Computed values

inverse perovskite Ca3SnO | r²SCAN | E_form -1.8 eV per atom
InSnBi (I4mm) | PET-OMat-S (machine-learned potential) | E_form 0.0 eV per atom
La2Rh3Cd (R-3m) | LDA (remark: doubtful: it includes the strain energy of another functional's geometry) | E_form -0.5 eV per atom
double perovskite barium iron molybdate (Fm-3m) | r²SCAN | E_form -2.6 eV per atom
SnSc2Te4 (R-3m) | r2SCAN+rVV10 (remark: doubtful: it includes the strain energy of another functional's geometry) | E_form -0.5 eV per atom
PdAuAl2 (P4/mmm) | PET-MAD-S 1.6 (machine-learned potential) | E_form -0.6 eV per atom
Cu2CdSiSe4 (I-42m) | WC | E_form -0.4 eV per atom
Co2RuSi2 (R3m) | r²SCAN (remark: doubtful: it includes the strain energy of another functional's geometry) | E_form -0.3 eV per atom